Calculations on NaCa<sub>3</sub>SbO<sub>6</sub> [R-3c, no. 167] with GGA-PBEsol yield a mean linear thermal expansion at 300 K in the full quasi-harmonic approximation by PBEsol of 12.6 10⁻⁶/K and a share of the other modes' expansion at 300 K that stiffening modes cancel, by PBEsol of 0.0 %.

Calculations on marcasite RuP<sub>2</sub> with PBEsol, fully quasi-harmonic yield a mean linear thermal expansion at 300 K in the full quasi-harmonic approximation by PBEsol of 4.9 10⁻⁶/K.

With GGA-PBEsol, we obtain for IrGe [Pnma, no. 62] a mean linear thermal expansion at 300 K in the full quasi-harmonic approximation by PBEsol of 8.3 10⁻⁶/K and a share of the other modes' expansion at 300 K that stiffening modes cancel, by PBEsol of 15 %.

With GGA-PBEsol, we obtain for SrRu<sub>4</sub>Sb<sub>12</sub> [Im-3, no. 204] a mean linear thermal expansion at 300 K in the full quasi-harmonic approximation by PBEsol of 9.3 10⁻⁶/K and a share of the other modes' expansion at 300 K that stiffening modes cancel, by PBEsol of 2 %.

With GGA-PBEsol, we obtain for K2Mo3As3 [P-6m2] a mean linear thermal expansion at 300 K in the full quasi-harmonic approximation by PBEsol of 21.8 10⁻⁶/K, a share of the other modes' expansion at 300 K that stiffening modes cancel, by PBEsol of 0.0 % and an adiabatic warming under pressure at 300 K by PBEsol of 10.6 K/GPa.

With PBEsol, fully quasi-harmonic, we obtain for TaSb [P-6m2, no. 187] a mean linear thermal expansion at 300 K in the full quasi-harmonic approximation by PBEsol of 6.9 10⁻⁶/K.

With GGA-PBEsol, we obtain for Ca<sub>4</sub>Ir<sub>7</sub>As<sub>6</sub> [Im-3m, no. 229] a mean linear thermal expansion at 300 K in the full quasi-harmonic approximation by PBEsol of 11.1 10⁻⁶/K and a share of the other modes' expansion at 300 K that stiffening modes cancel, by PBEsol of 0.0 %.

Calculations on Li<sub>2</sub>BiSe<sub>2</sub>Br [R3m, no. 160] with GGA-PBEsol yield a mean linear thermal expansion at 300 K in the full quasi-harmonic approximation by PBEsol of 21.0 10⁻⁶/K, a share of the other modes' expansion at 300 K that stiffening modes cancel, by PBEsol of 6 % and an adiabatic warming under pressure at 300 K by PBEsol of 10.9 K/GPa.

With PBEsol, fully quasi-harmonic, we obtain for ZrTi<sub>2</sub> [P6/mmm, no. 191] a mean linear thermal expansion at 300 K in the full quasi-harmonic approximation by PBEsol of 6.9 10⁻⁶/K.

With GGA-PBEsol, we obtain for LuThRh8B8 [P-4m2] a mean linear thermal expansion at 300 K in the full quasi-harmonic approximation by PBEsol of 7.7 10⁻⁶/K and a share of the other modes' expansion at 300 K that stiffening modes cancel, by PBEsol of 0.0 %.

With GGA-PBEsol, we obtain for YIn<sub>2</sub> [Imma, no. 74] a mean linear thermal expansion at 300 K in the full quasi-harmonic approximation by PBEsol of 16.6 10⁻⁶/K and a share of the positive part of the expansion at 300 K that modes with a negative Grüneisen parameter cancel, by PBEsol of 0.0 %.

Calculations on ScNbGaC [P-6m2] with PBEsol, fully quasi-harmonic yield a mean linear thermal expansion at 300 K in the full quasi-harmonic approximation by PBEsol of 7.3 10⁻⁶/K.